single layer of Ga₂S₃ adopting an α-In₂Se₃-type lattice, at -4% biaxial strain, in a form with sixfold metals and the middle anion off-centre, on the polar form's lattice; r2SCAN+rVV10 (remark: not checked against measurements); E − E_polar: 111.34 meV per 5-atom cell
cubic gallium arsenide, interstitial Ti, charge +1, spin 3/2, about Td symmetry, nucleus: Ti with 4 Ga at 2.63 Å and 6 As at 2.85 Å, part of the defect and with the most spin; hybrid DFT (HSE06); Voronoi spin population of the atom: 2.078 electrons; integrated s spin density inside the atomic PAW sphere: 0.015 electrons; site-projected net spin of p character (PAW sphere): 0.017 electrons; N_d↑ − N_d↓ in the atom's PAW sphere: 1.735 electrons
A-lanthanum oxide, Y–O defect pair (Y_{La}–Oᵢ), O site (4 × La, 2.37–2.45 Å), q = -2; DFT (r2SCAN) (remark: such values missed their lab check, which had only other elements); La 3d XPS binding energy shift from the pristine host (initial-state approximation, one atom 1.6 Å away from the defect center): -0.28 eV; La 3d XPS binding energy shift from the pristine host (initial-state approximation, one atom 2.6 Å away from the defect center): -0.02 eV; La 3d XPS binding energy shift from the pristine host (initial-state approximation, one atom 2.7 Å away from the defect center): -0.38 eV; La 3d XPS binding energy shift from the pristine host (initial-state approximation, one atom 3.1 Å away from the defect center): -0.11 eV; La 3d XPS binding energy shift from the pristine host (initial-state approximation, one atom 3.8 Å away from the defect center): -0.01 eV; La 3d XPS binding energy shift from the pristine host (initial-state approximation, one atom 4.2 Å away from the defect center): -0.25 eV
F_i in amorphous Ga₂O₃, site where it relaxes to a fluoride ion in charge state -1, F coordinated to two Ga atoms at 1.86 and 1.99 Å, E_F at the CBM, relative to ½F₂; hybrid DFT (HSE06) (remark: a learned potential made the glass; not checked against measurements; one site in one model); energy required to form the defect in charge state -1: -4.04 eV
bare GaN (101̄0) substrate, Cl atom (bonded to Al) of intact adsorbed AlCl3, 1.01 nm⁻² coverage; r2SCAN ΔSCF on r2SCAN+rVV10 geometries (remark: its lab check passed, but had no case like this; at best metastable, as a reacted form is lower); binding energy E_b of the chlorine 2p3/2 level with respect to the vacuum level of the surface without adsorbates (calibrated to one measured line): 204.09 eV
clean Pt(111) surface, surface Pt atom (bonded to 9 Pt, and to O of the adsorbate; level with the adsorbate-free surface's top heavy atom; one of 2 alike) beside the adsorbed product of the step H2O → OH* + H* (H2O dissociates at a bond to H), 0.94 nm⁻² coverage; r2SCAN ΔSCF on r2SCAN+rVV10 geometries (remark: the program warned about the relaxation's electronic state; the product may have lower forms); Pt 4f7/2 BE (vs. E_F, one-point calibration to experiment): 71.12 eV; E_B(Pt 4f7/2) − E_B(substrate Pt 4f7/2): 0.06 eV; Pt 4f7/2 initial-state shift vs. the substrate line: -0.03 eV; final-state component of the Pt 4f7/2 CLS (referenced to the substrate line): 0.09 eV
Mn at the Σ3(110) twist GB in bcc Mo, substituted for Mo, areal solute concentration 2.37 atoms/nm²; DFT (PBEsol) (remark: the functionals differ on the solute's moment); Mn impurity moment: 2.34 μ_B
solid Mo(iPr-guan)(NtBu)2Cl, molecular crystal, space group C2/c, 4 formula units per primitive cell, hypothetical packing copied from the W analogue; r2SCAN+rVV10//rev-vdW-DF2 (remark: the same calculation in rev-vdW-DF2 missed its lab check on differences between like compounds); sublimation energy excluding zero-point and thermal contributions: 136.9 kJ mol⁻¹; Δ_subH at 298 K (approximated by static Δ_subE − 2RT): 131.9 kJ mol⁻¹
SiHI2 adsorbed on Ni/Si-terminated NiSi(111) precovered with 2.6 PF3 per nm², 1.16 nm² cell; rev-vdW-DF2 (remark: an adsorbed state may be short-lived); minimum Si-Si bond length between adsorbate and surface: 2.35 Å; minimum adsorbate–surface I–Si distance: 2.92 Å; maximum I-Si bond length within the adsorbate: 2.60 Å; silicon–hydrogen bond length in the adsorbate: 1.49 Å
ordered Ga₀.₂₅Al₀.₇₅P (#215), B replacing P, atomically ordered alloy; r2SCAN with HSE06 band edges (remark: may be too deep; a charge may not be stable); E(+1/0) - E_VBM: 0.08 eV; E_CBM - E(+1/0): 2.23 eV
interstitial oxygen near the SiO₂/Si(111) heterointerface, interface 1, 2.9 Å into a-SiO₂, charge 0: bonded to 1 O + 1 Si, charge -2: bonded to 2 Si; TASK (remark: one site in one model; shallow levels aren't counted; includes a wider rearrangement of the stack); defect charge stable across the Si bandgap: -2 e
β-silicon carbide, Co replacing Si, 3C polytype, charge -1, spin 2, about D2d symmetry, nucleus: Si with 4 C at 1.88 to 1.89 Å, 6.16 Å from the atom with the most spin, mean of 4 alike; PBEsol on HSE06 geometries (remark: not a gapped ground state in this method; the isotropic part lacks core polarization); A_iso(²⁹Si): -0.44 MHz; ²⁹Si anisotropic HFCC A_aniso (A∥ = A_iso + 2A_aniso): -0.21 MHz
InP(110) surface carrying 12.2 adsorbed bromine atoms per nm², with no adsorbates beforehand, lateral cell area of 1.47 nm²; r2SCAN+rVV10 (remark: a rebuilt layer, which a real surface needn't reach); mean Bader charge of added Br bonded to 1 In: -0.50 e; d(Br-In), mean for added Br bonded to 1 In: 2.490 Å
an O vacancy holding one H in amorphous In-Si oxide (In:Si = 14:1), mean over sites; DD-PBE0 + transition-state theory with r2SCAN prefactors (remark: a learned potential made the glass; not checked against measurements; in r2SCAN it would probably ionise first at some sites); log10 hopping rate [s⁻¹], easiest (lowest-E_a) H hop among metals, charge +1, 100 °C: -7.4; log10 hopping rate [s⁻¹], easiest (lowest-E_a) H hop among metals, charge +1, 250 °C: -1.6; log10 hopping rate [s⁻¹], easiest (lowest-E_a) H hop among metals, charge +1, 400 °C: 1.6
the reaction N2H4* → NH2NH* + H* on Ru(10-15) precovered with 2.2 tmm per nm², 1.35 nm² cell, tmm: trimethylenemethane; RPBE//rev-vdW-DF2 (remark: not checked against measurements; the layer rearranges into a lower form than its reference; the layer has a lower arrangement that the search missed; the search may have missed a lower arrangement of the layer); reaction energy relative to isolated adsorbed species, without coadsorbate interactions: -0.28 eV
anatase (titanium dioxide), Y–H defect pair (Y_{Ti}–Hᵢ), charge +1, spin 1/2, about Cs symmetry, nucleus: O with 2 Ti at 2.13 Å and 1 Y at 2.34 Å, with the most spin; PBEsol on HSE06 geometries (remark: a lower, rearranged state exists); ¹⁷O A_iso: -26.4 MHz; electron–nuclear dipolar coupling constant T for ¹⁷O (A∥ = A_iso + 2T): -103 MHz; ¹⁷O nuclear quadrupole coupling e²Qq/h: -10.9 MHz; Voronoi spin population of the atom: 0.718 electrons
metathesis reaction HfI₄ + Zn(C₂H₅)₂ → Hf(C₂H₅)I₃ + Zn(C₂H₅)I in the gas phase; PW6B95-D3(BJ)//ωB97X-D3(BJ) (remark: not checked against measurements); enthalpy of reaction at 298 K: -9.3 kJ mol⁻¹
amorphous oxide with a metal composition of In:Ga:Zn = 1:2:1, O atom (bonded to 1 In and 2 Ga; 2.54 Å from the defect) at interstitial H (charge -1; as H on metal; nearest metals Ga at 1.6 Å, Ga at 2.7 Å, Ga at 2.9 Å, Zn at 3.2 Å and Zn at 3.4 Å); LAK on r2SCAN geometries (remark: such values missed their lab check; a learned potential made the glass; usually not the lowest form at this charge); ¹⁷O QCC (C_Q): 4.98 MHz
cubic yttrium oxide (#206), Ca–vacancy defect pair (Ca_{Y}–Vac_{O}), charge 0, spin 1/2, on the Y site with 6 O at a mean 2.28 Å, about C1 symmetry, nucleus: O with 4 Y at 2.25 to 2.32 Å, 4.54 Å from the atom with the most spin; hybrid DFT (HSE06); ¹⁷O A_iso: -9.36 MHz; electron–nuclear dipolar coupling constant T for ¹⁷O (A∥ = A_iso + 2T): -2.37 MHz; ¹⁷O nuclear quadrupole coupling e²Qq/h: 0.54 MHz; asymmetry of the EFG tensor: 0.78; Voronoi spin population of the atom: 0.036 electrons; integrated s spin density inside the atomic PAW sphere: 0.001 electrons
aminated monoclinic HfO₂(001) slab with 3.8 NH₂ and 3.8 OH per nm², both in bridge sites, surface Hf atom (bonded to 5 O and N, and to N of the adsorbate; 1.2 Å below the adsorbate-free surface's top heavy atom) beside intact adsorbed N2H4, 0.95 nm⁻² coverage; r2SCAN+rVV10 (remark: the surface is metastable, as it has a lower form); shortest Hf-O bond distance: 2.01 Å; Hf-O bond length (max): 2.24 Å; bond length d(Hf-N): 2.23 Å; r(Hf_surf–N_ads): 2.44 Å
the aqueous cleavage of the Si-H bond of SiH(GeH3)(OH)-H (a cluster model of SiGe) by F⁻, 3 further explicit waters, etchant at 1 mol/L, associative path; r2SCAN-D4/SMD//B3LYP-D4 (remark: this method missed its lab check; the change with temperature is unreliable; rough, as its top isn't a saddle); log10 k (Eyring, per bond, k in s⁻¹, 80 °C, 1 M etchant): 0.8
unsupported 6-cation-layer Hf₀.₅Zr₀.₅O₂ (100) slab cleaved from the centrosymmetric orthorhombic Pbcn phase, indexed using lattice parameters 4.9, 5.7 and 5.2 Å, Hf planes alternating with Zr planes, 1 O-to-NH exchange(s) per 30 Å² on each of the two surfaces; HSE06 on r2SCAN+rVV10 geometries (remark: not checked against measurements); parent-crystal ΔE vs. bulk monoclinic (P21/c): 84.1 meV per cation
reaction SiH3CH3* → SiH2CH3* + H* on Si-terminated IrSi(011) (axes b < a < c) precovered with 4.4 PF3 per nm², simulation cell of 1.57 nm² in the surface plane; harmonic transition-state theory on RPBE//rev-vdW-DF2; log₁₀(k_−1/s⁻¹), reverse step, per site with θ = 1 for each reacting adsorbate, T = 300 °C: 7.9
IGZO (InGaZnO₄) (#10), W–vacancy defect pair (W_{In}–Vac_{Zn}), cation-ordered model, 6-fold O-coordinated In site, mean neighbour distance 2.19 Å, spin moment 0 μB at charge +1 and 1 μB at charge 0; DD-r2SCAN + one-dimensional multiphonon theory with HSE06 coupling (remark: other routes probably dominate; such values missed their lab check badly, and real capture can be far faster); σ_n (direct multiphonon, 300 K, q = +1): 1.3e-14 cm²
a shorted capacitor of wurtzite Ga0.67Sc0.33N (0001) between Au(111) electrodes, 8 cation planes thick, ordered alloy with zigzag chains of the rarer cation, fcc Au strained to fit the film, abrupt single-domain model, at the interface that the polarization points toward; r2SCAN+rVV10 (remark: not checked against measurements); d_int (last cation plane of the film to first plane of the electrode): 2.47 Å; first-layer buckling of the electrode: 0.06 Å; total Bader charge in the interface-side half of the electrode slab: -3.42 e/nm²; average Bader charge per N atom in the film's outermost N layer: -1.64 e; z(outermost N) − z(outermost cations) in the film (z pointing outward): -0.61 Å
lone Os adatom at a B-type step edge on the Os(0001) surface; transition-state theory on r2SCAN+rVV10 (remark: this method missed its lab check on barriers); intralayer hop rate per path on the terrace, 25 °C: 0.18 s⁻¹; intralayer hop rate per path on the terrace, 100 °C: 86 s⁻¹; intralayer hop rate per path on the terrace, 250 °C: 97000 s⁻¹; intralayer hop rate per path on the terrace, 400 °C: 4.8e+06 s⁻¹
ordered In₀.₂₅Al₀.₇₅As (#215), H replacing As, atomically ordered alloy; hybrid DFT (HSE06); nearest-neighbor H-Al distance (charge state +2): 1.74 Å; off-centre displacement of the H atom at charge +2: 0.98 Å; nearest-neighbor H-Al distance (charge state 0): 1.85 Å; off-centre displacement of the H atom at charge 0: 1.33 Å; nearest-neighbor H-Al distance (charge state -1): 1.59 Å; off-centre displacement of the H atom at charge -1: 1.15 Å
Ni at the coincidence interface of Rh(111) with two sheets of graphene, one solute atom per 0.81 nm², matched at 13:16 surface cells, rotated by 13.9°, graphene strained by -1.6% and -1.6%; RPBE+D4 (remark: the same calculation in r2SCAN missed its lab check; an idealized interface, with no sites tried inside the graphene; its dispersion energy is unsure; its electronic state is unsure); change in Griffith work of interfacial separation per solute atom (Rice-Wang, negative if embrittling), solute on the rhodium fracture surface: -0.04 eV
gas-phase ion-pair formation e⁻ + V(NtBu)F3 → VF3⁻ + NtBu⁺ (rearranged) + e⁻; ωB97M-V//ωB97X-D3(BJ) (remark: not checked against measurements); minimum energy thermochemically required for the reaction at 0 K: 7.56 eV
hafnium diboride (HfB₂) (#191), Re replacing Hf, Δμ_i ≤ 0 and vacancy E_f ≥ 0 as the only bounds on the rich limits, no limits from other compounds; RPBE on r2SCAN geometries (remark: not checked against measurements; may not be converged with the cell's size); defect formation energy of dissolved Re, Hf-rich chemical potentials, bulk Re reference: 3.89 eV; defect formation energy of dissolved Re, B-rich chemical potentials, bulk Re reference: 0.96 eV
amorphous Ga-Zn oxide (Ga:Zn = 1:2), H atom (of a hydroxyl; nearest O at 0.984 and 1.71 Å; its O has Zn at 1.91 Å (which has 4 O), Zn at 1.96 Å (4 O)) at interstitial H (charge +1; as a hydroxyl; nearest metals Zn at 2.3 Å, Zn at 2.4 Å, Ga at 2.5 Å, Zn at 2.8 Å and Zn at 3.0 Å); HSE06 on r2SCAN geometries (remark: such values missed their lab check, which had only other elements; a learned potential made the glass); ²H NMR quadrupolar coupling parameter C_Q: 0.231 MHz; asymmetry η_Q of the quadrupole coupling tensor: 0.14
reaction Mo(N(CH3)2)4* → Mo(N(CH3)2)3* + N(CH3)2* on Si-terminated tetragonal MoSi2(112) precovered with 4.8 H per nm², simulation cell of 1.65 nm² in the surface plane; r2SCAN+rVV10//rev-vdW-DF2 (remark: the same calculation in rev-vdW-DF2 missed its lab check on clean surfaces' barriers; the saddle has no imaginary mode on a rigid slab; the surface itself rearranges; any barrier to entering the layer is left out); TS energy vs. gas-phase reactant: -2.93 eV